Simulation summary

r²SCAN on HSE06 geometries predicts that B on C's site next to Sc on Si's site in 4H-SiC (P63mc) (4H polytype, charge -1, spin 1/2, on the hexagonal site of C and the quasi-cubic site of Si, about Cs symmetry, nucleus: C with 4 Si at 1.87 to 1.89 Å, 2.97 Å from the atom with the most spin, mean of 2 alike) (remark: in a test radical the isotropic part was over 25% off the all-electron value) has an isotropic ¹³C hyperfine coupling constant of 8.36 MHz and an axial component b of the carbon-13 hyperfine tensor (A∥ = a + 2b) of 1.91 MHz.

DD-PBE0 on HSE06 geometries predicts that a defect pair of substitutional B and substitutional O in diamond (carbon) (charge 0, spin 1/2, about Cs symmetry, nucleus: C with 4 C at 1.48 to 1.54 Å, 1.48 Å from the atom with the most spin, mean of 2 alike) has an isotropic ¹³C hyperfine coupling constant of -26.3 MHz, an axial component b of the carbon-13 hyperfine tensor (A∥ = a + 2b) of 1.15 MHz and an atomic spin population (Voronoi partitioning) of -0.002 electrons.